1. rhombohedral Ru2O3F3 (space group R-3, #148): r2SCAN meta-GGA average vibrational frequency of the ruthenium atoms 259 cm^-1, average vibrational frequency of the oxygen atoms 447 cm^-1, average vibrational frequency of the fluorine atoms 300 cm^-1
2. Sr3MgPdO6 (space group R-3c): r2SCAN meta-GGA average vibrational frequency of the strontium atoms 149 cm^-1, average vibrational frequency of the magnesium atoms 299 cm^-1, average vibrational frequency of the palladium atoms 273 cm^-1, average vibrational frequency of the oxygen atoms 393 cm^-1
3. trigonal SbTe (space group P-3m1, #164): r2SCAN+rVV10 mean vibrational frequency 91 cm^-1, Debye temperature θD from the average phonon frequency 174 K, maximum phonon gap width Δω_max 0 cm^-1, E_ZPE 16.9 meV/atom, isochoric specific heat capacity (298 K) 0.196 J g⁻¹ K⁻¹
4. CuCrHfS4 (space group Imma): r2SCAN meta-GGA average vibrational frequency of the copper atoms 129 cm^-1, average vibrational frequency of the chromium atoms 218 cm^-1, average vibrational frequency of the hafnium atoms 105 cm^-1, average vibrational frequency of the sulfur atoms 273 cm^-1
5. rhombohedral MgHgSe2 (space group R3m, #160): r2SCAN+rVV10 average vibrational frequency of the magnesium atoms 243 cm^-1, average vibrational frequency of the mercury atoms 59 cm^-1, average vibrational frequency of the selenium atoms 141 cm^-1
6. double perovskite Eu2HoTaO6: r2SCAN meta-GGA average vibrational frequency of the europium atoms 100 cm^-1, average vibrational frequency of the holmium atoms 147 cm^-1, average vibrational frequency of the tantalum atoms 175 cm^-1, average vibrational frequency of the oxygen atoms 390 cm^-1
7. monoclinic Bi2O2(C4O4) (space group C2/m, #12): r2SCAN+rVV10 average vibrational frequency of the bismuth atoms 108 cm^-1, average vibrational frequency of the carbon atoms 904 cm^-1, average vibrational frequency of the oxygen atoms 440 cm^-1
8. tetragonal SrVHO2 (space group P4/mmm, #123): r2SCAN meta-GGA average vibrational frequency of the strontium atoms 135 cm^-1, average vibrational frequency of the vanadium atoms 288 cm^-1, average vibrational frequency of the oxygen atoms 397 cm^-1, average vibrational frequency of the hydrogen atoms 1058 cm^-1
9. trigonal LaCuZnP2 (space group P3m1, #156): r2SCAN meta-GGA average vibrational frequency of the lanthanum atoms 118 cm^-1, average vibrational frequency of the copper atoms 109 cm^-1, average vibrational frequency of the zinc atoms 134 cm^-1, average vibrational frequency of the phosphorus atoms 265 cm^-1
10. tetragonal SrPdF4 (space group I4/mcm, #140): r2SCAN meta-GGA average vibrational frequency of the strontium atoms 142 cm^-1, average vibrational frequency of the palladium atoms 188 cm^-1, average vibrational frequency of the fluorine atoms 287 cm^-1
11. orthorhombic TmCuB5O10 (space group Ibam, #72): r2SCAN meta-GGA average vibrational frequency of the thulium atoms 133 cm^-1, average vibrational frequency of the copper atoms 210 cm^-1, average vibrational frequency of the boron atoms 893 cm^-1, average vibrational frequency of the oxygen atoms 552 cm^-1
12. hexagonal Hf3Cu4Ge2 (space group P-62m, #189): r2SCAN meta-GGA average vibrational frequency of the hafnium atoms 117 cm^-1, average vibrational frequency of the copper atoms 169 cm^-1, average vibrational frequency of the germanium atoms 206 cm^-1
13. beta1-Cu3Al (space group Fm-3m, #225): r2SCAN meta-GGA average vibrational frequency of the copper atoms 155 cm^-1, average vibrational frequency of the aluminum atoms 273 cm^-1
14. triclinic C4H8Li2O8 (space group P-1, #2): r2SCAN+rVV10 average vibrational frequency of the lithium atoms 418 cm^-1, average vibrational frequency of the hydrogen atoms 1708 cm^-1, average vibrational frequency of the carbon atoms 944 cm^-1, average vibrational frequency of the oxygen atoms 477 cm^-1
15. orthorhombic BaCu2CoSe4 (space group Ama2, #40): r2SCAN meta-GGA average vibrational frequency of the barium atoms 78 cm^-1, average vibrational frequency of the copper atoms 137 cm^-1, average vibrational frequency of the cobalt atoms 193 cm^-1, average vibrational frequency of the selenium atoms 136 cm^-1
16. monoclinic Sn3Se2S2 (space group C2/m, #12): r2SCAN+rVV10 average vibrational frequency of the tin atoms 105 cm^-1, average vibrational frequency of the selenium atoms 137 cm^-1, average vibrational frequency of the sulfur atoms 228 cm^-1